crystal & space group & system & theory & remark & result & expt. \\
\hline
B$_{2}$NP (11$\bar{2}$0) surface & R3m & 8.7 Å film & optB88-vdW & - & ionization potential (IP) 5.08 eV & - \\
HfTaNbC$_{3}$ & P3m1 & neutral tantalum-on-hafnium antisite defect, 24-atom cell & r2SCAN+rVV10 & - & density of states N(E) averaged over approximately E$_{F}$ ± 0.4 eV 0.295 states/eV per atom & - \\
antiperovskite Y$_{3}$TlC & - & substitutional indium on the thallium site, 1 in 8 & PBEsol & - & substitution energy -0.14 eV & - \\
PdPt$_{2}$Co$_{3}$O$_{6}$ (010) surface & C2/m & 8.4 Å film & LDA & - & net magnetic moment μ 0.14 μB per atom & - \\
LiGaO$_{2}$ (001) surface & I4$_{1}$/amd & 8.5 Å film & HSE06 & - & ionization potential (IP) 6.73 eV & - \\
SnPtS2TeSe & Pm & - & PET-MAD-S 1.6 (machine-learned potential) & doubtful: it includes the strain energy of another functional's geometry & mixing enthalpy with respect to P3m1 SnPtS$_{2}$Se$_{2}$ and P3m1 SnPtS$_{2}$Te$_{2}$ 4.809 meV atom⁻¹ & - \\
ordered NbAs$_{1.5}$P$_{0.5}$ & - & (010) surface slab, about 8 Å thick (on the ordered crystal's own axes), with Bi for the outermost As & rev-vdW-DF2 & - & vacuum work function 4.37 eV & - \\
L12 Fe3Ga & Pm-3m & (111) surface, 6.2 Å film & PBE & - & density of states N(E) averaged over approximately E$_{F}$ ± 0.2 eV 1.071 states/eV per atom; spin polarization P close to the Fermi level -62.44 %; max. atomic spin moment m$_{s}$ 2.533 Bohr magnetons & - \\
YF$_{3}$ (010) surface & Pnma & 6.9 Å film & PBE & - & conduction band minimum below the vacuum level 2.03 eV & - \\
β-AlGaO3 & C2/m & - & PBE & - & directionally averaged hole effective mass (harmonic mean) 4.500 m₀ & - \\
CdZn$_{2}$O$_{3}$ & Cm & neutral zinc-on-cadmium antisite defect (site 2 of 2), 36-atom cell, from the pure elements & revPBE & doubtful: it includes the strain energy of another functional's geometry & defect formation energy -1.29 eV & - \\
3R-NbS$_{2}$ & R3m & 2D sheet, 2 layers & PBE+D3(BJ) & - & vacuum work function 6.11 eV & - \\
Sb2S3 & R-3m & sheet, 3 layers & PBE+D3(BJ) & - & conduction band minimum below the vacuum level 5.13 eV & - \\
monoclinic ZrO$_{2}$ (010) surface & P2$_{1}$/c & 10.4 Å film & r2SCAN+rVV10 & doubtful: it includes the strain energy of another functional's geometry & specific surface energy 2.82 J/m^2 & ZrO2 (monoclinic, P21/c): mean surface energy 2.9 J/m² (surface enthalpy, hydrated surface, averaged over facets, calorimetry on nanoparticles) \\
MgCdGa$_{4}$O$_{8}$ & F$\bar{4}$3m & - & PBE+D3(BJ) & - & formation energy -1.94 eV per atom & - \\
AgPb (110) surface & Pm$\bar{3}$m & 10.4 Å film & PBE & - & specific surface energy 0.40 J/m^2 & - \\